First-principles data

r2SCAN meta-GGA gives a substitutional nitrogen impurity at the oxygen site in calcite-type ScBO3 (with 16.7% nitrogen) a total magnetic moment per cell of 1 μB.
PET-OMat-S (machine-learned potential) gives tetragonal CeNi2SiGe (space group I4mm, #107) (remark: without LO-TO splitting) a highest-frequency Γ mode without LO–TO splitting of 339 cm^-1.
PET-OMAD-S (machine-learned potential) gives the (100) facet of anti-rutile Ti2N (12.3 Å thick layer) an E_surf of 2.54 J/m^2.
HSE06 hybrid DFT gives monoclinic ScAlTaNbO8 (space group Cm, #8) a calculated band gap of 4.92 eV.
AM05 gives a substitutional phosphorus impurity at the sulfur site (1-fold site) in a sheet of As2SSe2 (with 25% phosphorus) a calculated maximum bandgap in the neighbourhood of the Fermi energy of 0.727 eV and a calculated HOMO-LUMO gap of 0.000 eV.
SevenNet-l3i5 (machine-learned potential) predicts that a neutral Li interstitial in Ti5SiN8 (space group I-4) (28-atom cell, from the pure elements) has a ΔE_f of 0.09 eV.
HSE06@PBE predicts that a sheet of BiSb3SeSTe4 has a calculated band gap of 1.08 eV.
MS2 predicts that an ultrathin sheet of monoclinic Ga4TeSeS2 (space group Cm, #8) (1-layer) (remark: doubtful: it includes the strain energy of another functional's geometry) has a ΔH_f of -0.53 eV/atom.
MACE-MPA-0 (machine-learned potential) predicts that monoclinic Ga2AlN2Sb (space group Cm, #8) has a Hill shear modulus of 20.48 GPa, a Young's modulus E in the Hill approximation of 53.03 GPa, a maximum zone-centre phonon frequency ω_max of the modelled cell of 730.3 cm^-1, a Voigt-Reuss-Hill Poisson ratio ν_VRH of 0.295, a v_L (polycrystal) of 3.802 km s⁻¹ and a polycrystalline shear wave velocity of 2.051 km s⁻¹.
DFT (PBE) gives neutral manganese on the cobalt site in rhombohedral Nb2MnCoSb2 (space group R3m, #160) (24-atom supercell, referenced to the pure elements) a ΔE_f of 1.10 eV.
PBE+D3(BJ) gives the (11-20) facet of rhombohedral InAlPAs (space group R3m, #160) (8.1 Å thick layer) an electron affinity (EA) of 4.05 eV.
DFT (PBEsol) predicts that Ge3Sn (space group P-3m1) has a ΔH_f of 0.05 eV/atom.
DFT-LDA predicts that the (010) facet of monoclinic Mg2CdHg2S2Te3 (space group Cm, #8) (8.7 Å thick layer) has an average nearest-neighbor distance ⟨d_NN⟩ of 2.556 Å, a height difference between the highest and lowest nuclei in the film of 7.438 Å and a shortest interatomic contact of 2.374 Å.
DFT (PBEsol) gives Cl substituting for O in LiNbO2 (space group P63/mmc) (1 in 16) a substitutional energy of 5.44 eV.
vdW-DF-C09 gives a substitutional vanadium impurity at the titanium site in Ti2CGe MAX phase (1 out of 16) (remark: doubtful: it includes the strain energy of another functional's geometry) a substitutional energy of 0.76 eV.
PBE+D3(BJ) gives the (100) facet of monoclinic GaAl2N2As (space group P2_1, #4) (15.5 Å thick layer) an electron affinity (EA) of 3.74 eV.
PBE+D3(BJ) gives an ultrathin sheet of rhombohedral BiSbSe2Te (space group R3m, #160) (1-layer) (remark: doubtful) an electron affinity (EA) of 4.87 eV.
DFT (PBEsol) gives the (010) surface of NaSc2AgO4 (space group C2/m) (8.0 Å film) a VBM depth below vacuum of 4.79 eV.
rev-vdW-DF2 predicts that a substitutional bismuth impurity at the tungsten site in trigonal NbWS2Se2 (space group P3m1, #156) (1 out of 4) has a density of electronic states g(E) within roughly 0.4 eV on either side of the Fermi level of 0.540 states/eV per atom.
r2SCAN+D3(BJ) predicts that a neutral indium self-interstitial in monoclinic ordered In0.875Al0.125N (space group Cm, #8) (32-atom supercell, referenced to the pure elements) (remark: doubtful: it includes the strain energy of another functional's geometry) has a ΔE_f of 6.43 eV.
DFT-LDA predicts that a neutral titanium vacancy in trigonal TiMoS3Se (space group P3m1, #156) (24-atom supercell, referenced to the pure elements) (remark: doubtful: it includes the strain energy of another functional's geometry) has a ΔE_f of 5.15 eV.
rev-vdW-DF2 gives an ultrathin sheet of trigonal HfSeTe (space group P3m1, #156) (1-layer) (remark: doubtful) a work function Φ of 5.00 eV.
r2SCAN meta-GGA predicts that hexagonal Zr3Ti2Si3 (space group P6_3/mcm, #193) has a density of electronic states g(E) within roughly 0.4 eV on either side of the Fermi level of 0.539 states/eV per atom.
DFT (PBEsol) predicts that a neutral nitrogen vacancy (site 1 of 4) in trigonal Ga3N2P (space group P3m1, #156) (36-atom supercell, referenced to the pure elements) has a ΔE_f of 1.92 eV.